Computed values

ZrSe in Cmcm, no. 63 by optB86b-vdW => density of states within about 0.4 eV of the Fermi energy 0.395 states/eV per atom
Hf6PtSn in Pm-3, no. 200, Ag substituting for Pt, 1/4 substitution by PBEsol => substitutional energy 2.03 eV
HfSi2 in P21/m, no. 11 by PET-OMAD-S (machine-learned potential) => isotropic shear modulus μ (Hill approximation) 90.48 GPa, E_VRH 221.1 GPa, Poisson's ratio (Voigt–Reuss–Hill average) 0.222, longitudinal wave velocity of the polycrystalline aggregate 5.569 km/s, transverse wave speed c_T in a polycrystalline solid 3.329 km/s, Debye temperature Θ_D from the average sound velocity 436.1 K
ordered GaTe0.5S0.5, isolated sheet by WC (remark: doubtful) => VBM depth below vacuum 4.79 eV
CaPtH4, (001) film, about 10 Å thick (on the ordered crystal's own axes), with Cl for the outermost H by HSE12 => calculated E_g 0.00 eV
eulytite (Bi4Si3O12), Mg substituting for Bi, 1/8 substitution by HSE06 (remark: doubtful: it includes the strain energy of another functional's geometry) => substitutional energy -0.25 eV
ScCu2Si in Cmcm, no. 63, Sb substituting for Si, 1/8 substitution by vdW-DF2 => density of states within about 0.4 eV of the Fermi energy 0.420 states/eV per atom
Zn4SiGe3O12 in Cm, no. 8 by PBEsol => heat of formation -1.78 eV atom⁻¹
Ga3AlAsSb3 in Pmm2, no. 25, Si substituting for Ga (next to 4 Sb), 1/12 substitution by HSE06 (remark: doubtful: it includes the strain energy of another functional's geometry) => substitutional energy 1.76 eV
Ti3Zn2O, (001) thin film, with a thickness of about 8 Å, orientation given in the ordered crystal's own axes by TASK => density of states within about 0.2 eV of the Fermi energy 0.661 states/eV per atom
BaScCuSe3 in Cmcm, no. 63, Br substituting for Se (4-fold site), 1/18 substitution by PET-OMAD-S (machine-learned potential) => substitutional energy 0.39 eV
Sn5Te6 in C2/m, Se substituting for Te (site 1 of 2), 1 in 18 by PBEsol => density of states within about 0.4 eV of the Fermi energy 0.482 states/eV per atom
Ca3ZnAl3Sn2 in P31m, no. 157, neutral Al vacancy, 27-atom supercell by LDA => density of states within about 0.4 eV of the Fermi energy 0.321 states/eV per atom
Rb3NaRu2O8 in P-3m1 by RS-DDH => calculated largest energy gap near the Fermi level 3.769 eV, calculated energy gap between occupied and unoccupied states 3.769 eV, maximum atom-resolved spin moment 0.952 μB
Ba3Mg2 in P4/mmm, no. 123, (101) surface plane, 8.4 Å slab by HSE03 => density of states within about 0.2 eV of the Fermi energy 1.179 states/eV per atom
ScWO4 in Cmmm, no. 65, (010) surface plane, 13.9 Å slab by MS-PBEl => density of states within about 0.2 eV of the Fermi energy 0.430 states/eV per atom
Hf2MoRu in P4/mmm, no. 123, (110) surface plane, 6.8 Å slab by PBEsol => work function Φ 4.47 eV
La3NbO7 in C2221, no. 20, Sn substituting for Nb, 1/4 substitution by r²SCAN => calculated largest energy gap near the Fermi level 3.672 eV, calculated energy gap between occupied and unoccupied states 0.000 eV [lab value: undoped La3NbO7 (phase not stated): band gap = 3.9 eV (powder)]
Y2ScZr3N6 in C2/m, no. 12, (010) surface plane, 9.8 Å slab by r²SCAN => surface energy per unit area 2.54 J/m2
Co3Tl2O8 in C2/m, no. 12 by r2SCAN+rVV10 => cell volume per atom 10.9 Å³/atom
Ti3Mo in Fm-3m by EAM (force field) => isotropic shear modulus μ (Hill approximation) 51.49 GPa, E_VRH 136.8 GPa, highest Gamma-point phonon wavenumber of the calculated cell 274.7 cm-1, Poisson's ratio (Voigt–Reuss–Hill average) 0.328, longitudinal wave velocity of the polycrystalline aggregate 5.901 km/s, transverse wave speed c_T in a polycrystalline solid 2.982 km/s
SrCoSi in P4/nmm, no. 129, (100) surface plane, 7.7 Å slab by LDA => work function Φ 3.45 eV
Y4CoPd in C2/c, no. 15, (110) surface plane, 12.7 Å slab by r²SCAN => surface energy per unit area 0.92 J/m2
TiRu3P2 in Pmc21, no. 26, (010) surface plane, 13.6 Å slab by r2SCAN+D3(BJ)-ATM => work function Φ 3.98 eV
Y2Ta2C3 in C2/m by PBEsol => Debye temperature Θ_D from the average sound velocity 475.6 K
ordered Sc0.625Al0.375N in P4mm, no. 99 by HSE06 => calculated largest energy gap near the Fermi level 1.273 eV, calculated energy gap between occupied and unoccupied states 1.273 eV
InGeGaTe3 in P3m1, no. 156, (11-20) surface plane, 8.4 Å slab by PBEsol => nearest-neighbor distance averaged over all atoms 2.776 angstrom, extent of the slab's atomic coordinates along the surface normal 7.088 angstrom, min. internuclear distance 2.679 angstrom
Pb6STe5 in P-3m1, (10-10) surface, 3.9 Å film by HISS+SOC => conduction band minimum below the vacuum level 4.31 eV
CsClF6 in R-3 by GW (G₀W₀@HSE06) => calculated E_g 7.21 eV
WTi2Si2C5 in R3m, no. 160, N substituting for C (site 5 of 5), 20% N-doped by MN15-L => density of states within about 0.4 eV of the Fermi energy 0.237 states/eV per atom
In4Sn5 in C2/m, (010) surface, 9.6 Å film by r²SCAN => surface energy per unit area 0.37 J/m2
RhNi3Ge4 in Pm, no. 6, neutral Ge vacancy (site 1 of 4), 32 atoms per supercell, pure elements as reference by PBEsol => defect formation enthalpy ΔH_f 2.68 eV